DFT results

At the HISS level, V2RhCo (P4/mmm) shows a mean atomic volume of 12.1 A^3/atom.

According to PBEsol, CmO$_2$ (#225) (remark: doubtful) has a DOS near E$_F$ (about ±0.2 eV) of 0.695 states/eV per atom, a Fermi velocity averaged over the Fermi surface of 1.914 10⁵ m/s and a degree of spin polarisation around E$_F$ of 100 %.